| Formula | Method | Shear modulus (isotropic average) [GPa] | Isotropic Young's modulus [GPa] | Poisson's ratio (polycrystalline average) | C11 [GPa] | C12 [GPa] | C13 [GPa] |
|---|---|---|---|---|---|---|---|
| rhombohedral perovskite AlPrO3 | rev-vdW-DF2 | 118 | 294 | 0.249 | 352 | 132 | 95.1 |
| tetragonal Pb2CsBr5 | r2SCAN | 8.99 | 22.4 | 0.248 | 32.0 | 19.2 | 7.8 |